We ran LAK on r²SCAN geometries on a Ga atom (bonded to 4 O at 1.81 to 1.91 Å) in amorphous InGaZnO4 of low density (5.24 g/cm³) (defect-free, quenched sample 5) (remark: such values missed their lab check; a learned potential made the glass) and found that its ⁷¹Ga quadrupole coupling C_Q (eQV_zz/h) is 18.3 MHz.